First-principles data

r²SCAN+rVV10 run on aniline adsorbed on a free monolayer of MoS2, with one top S in 16 missing, molecular adsorption, coverage 0.72 nm⁻² finished: minimum nonbonded C(ads)···S(surf) distance = 3.36 angstrom
LC-ωPBE-D3(BJ)/SMD//B3LYP-D4 with no outer waters run on aqueous conversion of [Cu(C2H3N3)(H2O)5]²⁺ (octahedral, doublet, ligand bound by 1 ring N, protonated at ring N) to [Cu(C2H3N3)(H2O)4]²⁺ (square pyramidal, doublet, ligand bound by 1 ring N, protonated at ring N), balanced by liquid water; ligand, in any protonation state: 1,2,4-triazole (remark: not checked against measurements) finished: change in standard Gibbs free energy at 25 °C = -0.1 kJ/mol
r²SCAN+rVV10 run on wurtzite AlN with Nd on 16.7% of the cation sites, stress-free, one quasi-random Al40Nd8N48 cell, single domain (remark: not checked against measurements) finished: C11 = 301 GPa, C12 = 135 GPa, C13 = 109 GPa, C33 = 311 GPa, C44 = 85 GPa
RPBE + transition-state theory with r²SCAN vibrations run on orthorhombic NiSi (Pnma, no. 62), Ni-rich by 0.2 at.% (remark: the same calculation in r2SCAN missed its lab check on diffusion in compounds; a lower path may exist) finished: activation energy for net-transport (non-tracer) diffusion of whole formula units along the b axis at 300 °C = 1.27 eV, lg(D∥b/(cm²/s)) for net, non-tracer transport of complete formula units, T = 100 °C = -22.7, lg(D∥b/(cm²/s)) for net, non-tracer transport of complete formula units, T = 300 °C = -16.5, lg(D∥b/(cm²/s)) for net, non-tracer transport of complete formula units, T = 400 °C = -14.8
scalar-relativistic MP2 run on free pair of neutral carbon and mercury atoms, lowest-energy state found, zero impact parameter, as a function of c.m. collision energy (remark: not checked against measurements) finished: distance of closest approach at 1 eV = 1.683 angstrom, distance of closest approach at 3 eV = 1.548 angstrom, distance of closest approach at 10 eV = 1.345 angstrom, distance of closest approach at 30 eV = 1.125 angstrom, distance of closest approach at 100 eV = 0.876 angstrom, distance of closest approach at 300 eV = 0.667 angstrom
r²SCAN-D4//PBE0-D3(BJ) run on gas-phase reaction BH2(OEt) → BH2(OH) + C2H4 (remark: not checked against measurements) finished: 298 K reaction enthalpy = 70.5 kJ/mol
optB88-vdW//rev-vdW-DF2 run on reaction Rh(cod)(Cp)* → Rh(cod)* + (Cp)* on Rh(111) precovered with 10.2 H per nm², 1.57 nm² cell, cod: 1,5-cyclooctadiene (remark: the same calculation in rev-vdW-DF2 missed its lab check on clean surfaces' barriers; the clean surface's value is doubtful; the saddle is mainly another motion than the bond's breaking) finished: difference in gas-referenced transition-state energy between the covered and clean surfaces (covered − clean) = 0.47 eV
HSE06 hybrid DFT run on a Si dangling bond (backed by three Si) near the interface of La-doped HfO2/SiO2 on Si(001), 0.7 Å into the Si from interface 1, the upper (001) face of Si against SiO2 (remark: one site in one model; this method failed its lab check) finished: vertical (Franck–Condon) transition level from charge state +1 to 0, above EV of Si = 0.29 eV, E_rel (q: +1 → 0, after the vertical transition) = 0.27 eV, mass-weighted structural difference between the equilibrium geometries in charge states +1 and 0 = 3.2 amu^½ Å
r2SCAN meta-GGA run on vacancy-compensated Al-doped Pca2₁ HfO2, Al on 6.25% of cation sites and vacancies on 1.56% of O sites, one Hf30Al2O63 quasi-random supercell as a single-domain (001) film, equibiaxial strain of +1%, Voigt axes set with 1 on the long axis and 3 on the polarization vector counted from the fluorite structure (remark: not checked against measurements) finished: C11 = 264 GPa, C22 = 380 GPa, C33 = 389 GPa, C23 = 124 GPa, C13 = 78 GPa, C12 = 92 GPa
HSE06 on r²SCAN geometries run on amorphous In-Ga-Zn-O (In:Ga:Zn = 3:2:1), O atom (neighbours In at 2.11 Å (which has 5 O), In at 2.11 Å (4 O), In at 2.16 Å (6 O); 2.92 Å from the defect) at an O vacancy (charge +1; the missing O was bonded to 2 In and 1 Ga; nearest metals In at 1.8 Å, In at 2.1 Å, Ga at 2.3 Å, In at 3.0 Å and Ga at 3.4 Å) (remark: not checked against measurements; a learned potential made the glass; it may ionize in a larger cell; this form is never the stable one in HSE06) finished: ¹⁷O isotropic hyperfine coupling constant = -50.4 MHz, smallest-magnitude principal value of the ¹⁷O hyperfine tensor = -37.3 MHz, oxygen-17 principal hyperfine parameter A of intermediate magnitude = -37.4 MHz, largest-magnitude principal component of the oxygen-17 hyperfine interaction = -76.6 MHz
HSE06 ΔSCF on r²SCAN geometries run on amorphous In-Ga-Zn-O (In:Ga:Zn = 3:1:1), In atom (with a share of the trapped electrons; neighbours O at 2.19, 2.19, 2.20 and 2.37 Å; nearest metal In at 2.85 Å; 2.05 Å from the defect) at an O vacancy (charge 0; the missing O was bonded to 4 In; nearest metals In at 1.9 Å, In at 2.0 Å, In at 2.6 Å, In at 2.6 Å and In at 3.6 Å) (remark: not checked against measurements; a learned potential made the glass) finished: In 3d core-level binding energy shift relative to the In average in the defect-free film = -0.08 eV
r²SCAN+rVV10 run on tBuOH adsorbed on bare Mo(110), coverage 0.89 per nm², intact finished: total Bader charge summed over the adsorbate atoms, net of nuclear charge = -0.08 e, adsorbate-induced work function change = -1.17 eV